First-principles data

Cu on Cu(100), at 270 K and 0.001 ML/s by GGA-PBE → surface diffusion barrier on terraces 0.553 eV
orthorhombic GeS (space group Pnma) by HSE → calculated band gap Eg 1.67 eV [observed: band gap 1.65 eV]